{"formula": "aqueous [Pb(HO2)(H2O2)(OH)] complex", "case": "distorted trigonal pyramidal, singlet, ligand bound by 1 O and 1 OH, protonated at O ×2 and coordinated O; ligand, in any protonation state: peroxide", "xc": "B3LYP-D4/C-PCM with no outer waters", "bond length from Pb to the ligand's O [Å]": 2.268, "bond length from Pb to the ligand's OH [Å]": 2.697, "bond length from Pb to hydroxide [Å]": 2.270}